compound & space group & system & functional & ionisation energy I at the semilocal level [eV] & semi-local DFT electron affinity (EA) [eV] \\
\hline
CrMoO6 & P21/m & (100) surface & r2SCAN+rVV10 & 8.85 & 7.09 \\
CuAlF₆ & R3̄ & (011̄2)-oriented surface & r2SCAN+rVV10 & 11.43 & 9.42 \\